Computed values

YbNi2Si2 in I4/mmm, +1.5% biaxial strain in the (100) plane, other dimensions held by DFT-PBEsol => N(E) within ~0.2 eV of EF 1.438 states/eV per atom, energy difference ΔE with respect to the unstrained lattice 6.030 meV/atom, average in-plane stress (σxx + σyy)/2 (tensile > 0) 4.357 GPa
MgCd5S4Se2 in Cm, monoclinic by DFT-PBEsol => bulk modulus K 57 GPa
BiSeCl in R3m, rhombohedral by PBEsol+D3(BJ) => ΔHf -0.69 eV/atom
LiCaP in P-6m2, hexagonal by DFT-PBEsol => ΔHf -0.91 eV/atom
CsBiS2 in R3m, rhombohedral by vdW-DF2 => lowest ω_opt(Γ) (< 0 if imaginary) 28.15 1/cm
CaZrTi2O7 in C2, monoclinic by DFT-PBEsol => atomic volume 13.9 Å³ per atom
La2Cu3Si in Pmm2, orthorhombic by SevenNet-l3i5 (machine-learned potential) => bulk modulus K 74 GPa
Co2FeSi in Fm-3m, cubic, uniaxial strain ∥ [001]: -3.6%, transverse dimensions constant by MACE-MPA-0 (machine-learned potential) => lowest ω_opt(Γ) (< 0 if imaginary) 218.1 1/cm